Computed values

The neutral Si vacancy (VSi) (site 1 of 7) in orthorhombic GeSi<sub>5</sub> (space group C222, orthorhombic) (48-atom cell, Si-rich) was studied in MS-PBEl (remark: doubtful: it includes the strain energy of another functional's geometry), where its formation energy equals 4.12 eV. Re incorporated on the Sb sublattice (ReSb) (next to 6 Se) in rhombohedral Sb<sub>2</sub>Se<sub>2</sub>Te (space group R3m, rhombohedral) (12.5% Re) was studied in PBEsol+SOC (remark: doubtful), where its net spin moment of the cell equals 0.246 μB, its largest spin moment on one atom equals 0.125 μB and its largest orbital moment on one atom, in size equals 0.021 μB. the tetragonal AgBiF<sub>4</sub> (1 0 1) surface (space group P4/mmm, tetragonal) (6.5 Å film) was studied in vdW-DF3-opt2, where its electron affinity equals 4.12 eV. Within LDA, a slab model of the (010) surface of PbS<sub>2</sub> (about 10 Å thick, with Mn for the outermost Pb) is found to have a calculated band gap of 0.00 eV. the tetragonal MnFe<sub>2</sub>Pt (1 0 0) surface (space group I4/mmm, tetragonal) (5.4 Å film) was studied in HSE06 (remark: not the ground state), where its calculated band gap equals 0.00 eV. Within r²SCAN, the (100) surface of Pt4Cu (space group I4/m) (9.1 Å film) is found to have a density of states within about 0.2 eV of the Fermi level of 1.388 states/eV per atom. Within HISS+SOC, the monoclinic Rb<sub>2</sub>CdSbH (0 1 0) surface (space group P2<sub>1</sub>/m, monoclinic) (9.4 Å film) is found to have an ionization potential of 3.25 eV. monoclinic Mg<sub>2</sub>Pd<sub>5</sub>Ag<sub>3</sub>Au<sub>2</sub> (space group Cm, monoclinic) was studied in SevenNet-l3i5 (machine-learned potential), where its volume equals 16.7 Å³ per atom.